single-layer WSe₂ nanosheet, recoil ejection of Se from the surface, kick along the outward normal to the Se atom, which has 3 Se-W bonds to the surface and is outermost, 1.51 nm² cell at 0 K, one trajectory after a recoil of 6.259 eV by r²SCAN molecular dynamics -> site-projected magnetic moment of the Se (atomic spheres) at 14.93 fs 0.00 Bohr magnetons, site-projected magnetic moment of the Se (atomic spheres) at 32.44 fs 0.00 Bohr magnetons, site-projected magnetic moment of the Se (atomic spheres) at 52.03 fs 0.00 Bohr magnetons, site-projected magnetic moment of the Se (atomic spheres) at 86.06 fs 0.97 Bohr magnetons, site-projected magnetic moment of the Se (atomic spheres) at 128.06 fs 1.05 Bohr magnetons, site-projected magnetic moment of the Se (atomic spheres) at 176.06 fs 1.09 Bohr magnetons